DFT results

Crystal  Symmetry  Case  Theory  Result  experiment
LaY2Pt  Pnma, orthorhombic  nonmagnetic calculation  r2SCAN  formation energy -0.7 eV/atom  -
GdFeAl4  P21/m  -  r2SCAN  density 5.06 g/cm³; energy above competing phases 99 meV/atom; cohesive energy 4.17 eV/atom; states at Fermi level 0.33 per eV per atom  -
PbAs2O6  P-31m  -  r2SCAN  density 6.57 g/cm³; energy above competing phases -67 meV/atom; cohesive energy 4.24 eV/atom  density = 6.42 g/cm³ (288 K, specific gravity 15/15 C, crystalline salt)
Fe3Al2Ge  P-3m1  -  r2SCAN  volume 12 Å³/atom  -